Simulation summary

- Sn2TiO4 (space group P4_2/mbc): DFT-r2SCAN volume 15.4 Å³/atom
- orthorhombic YMnO3 (space group Pnma): r²SCAN+U magnetic moment 0.80 μB/atom [experiment: YMnO3 (hexagonal, P63cm): saturation moment per atom = 0.04 μB (in a saturating field, average per Mn over oxygen-deficient strained film on Al2O3 with coexisting ferromagnetic and antiferromagnetic regions, SQUID magnetometry)]